DFT results

Eliashberg theory (on r2SCAN's linear response, with PBEsol's spin-orbit correction) gives Pt3Te8 (#148) a product of λ and the phonons' mean square energy in r2SCAN, with any correction for spin-orbit coupling of 56 meV² and a logarithmic mean energy of the phonons that couple in r2SCAN, with any correction for spin-orbit coupling of 8.9 meV.